Computed values

Q: What does DFT (PBEsol) give for Re_{Si} in orthorhombic Mg2SiO4 (Cmc21) (1 of 6 replaced)?
A: The substitution energy is 5.30 eV.